WSi2 (I4/mmm), C11b structure, in uniaxial strain normal to (100), lateral lattice held; RPBE; true stress in tension at 1.2% strain: 4.77 GPa; true stress in tension at 3% strain: 11.2 GPa; true stress in tension at 6% strain: 20.4 GPa; true stress in tension at 9% strain: 27.7 GPa; true stress in tension at 12% strain: 33.6 GPa; true stress in tension at 15% strain: 37.7 GPa
tetragonal Pt2Si (#139), in tension along [110], other stresses relaxed; RPBE; true stress in tension at 1% strain: 2.85 GPa; true stress in tension at 1.38% strain: 3.90 GPa; true stress in tension at 1.75% strain: 4.77 GPa; true stress in tension at 2.1% strain: 5.16 GPa; true stress in tension at 2.3% strain: 5.10 GPa; true stress in tension at 2.5% strain: 4.72 GPa